Computed values

We ran HSE on BiCuF$_{6}$ in R-3 and found that its formation enthalpy is -1.97 eV atom⁻¹. We ran r²SCAN on Mo$_{3}$Se$_{4}$ in P6$_{3}$/m and found that its formation enthalpy is -0.47 eV atom⁻¹. We ran r²SCAN+rVV10 on Mg$_{3}$NiS$_{4}$ in Pm-3m and found that its formation enthalpy is -1.35 eV atom⁻¹. We ran r²SCAN on Lu$_{3}$RhPd$_{2}$Sn$_{3}$ in P-62m and found that its formation enthalpy is -0.95 eV atom⁻¹. When AgNiF3 in Pm-3m is calculated with GGA-PBE, the formation enthalpy is -1.38 eV atom⁻¹. When Ra$_{2}$BaTeS$_{2}$ in P-3m1 is calculated with r²SCAN+rVV10, the formation enthalpy is -2.21 eV atom⁻¹. We ran r²SCAN on UAs2 in P4/nmm and found that its formation enthalpy is -0.86 eV atom⁻¹. In experiments on it, the formation enthalpy is -252 kJ/mol (298 K). We ran r²SCAN+rVV10 on In$_{5}$S$_{5}$Cl in P2$_{1}$/m and found that its formation enthalpy is -0.81 eV atom⁻¹. We ran r²SCAN on YCuO$_{3}$ in R-3c and found that its formation enthalpy is -2.23 eV atom⁻¹. We ran r²SCAN on Li$_{2}$AgAsSe$_{4}$ in Pmn2$_{1}$ and found that its formation enthalpy is -0.60 eV atom⁻¹. When HfFe6Al6 in C2/m is calculated with r²SCAN, the formation enthalpy is -0.32 eV atom⁻¹. We ran r²SCAN on CsNi(CN)$_{2}$Cl in I4/mmm and found that its formation enthalpy is -0.50 eV atom⁻¹. We ran r²SCAN on Mg$_{2}$FeGa$_{3}$S$_{8}$ in Imm2 and found that its formation enthalpy is -0.92 eV atom⁻¹. When NaCuZrS$_{3}$ in Cmcm is calculated with r²SCAN+rVV10, the formation enthalpy is -1.42 eV atom⁻¹. We ran r²SCAN+rVV10 on Mn$_{2}$(NH$_{3}$)S$_{2}$ in P2$_{1}$/m and found that its formation enthalpy is -0.72 eV atom⁻¹. When CeRhPd$_{2}$ in P4/mmm is calculated with r²SCAN, the formation enthalpy is -0.78 eV atom⁻¹.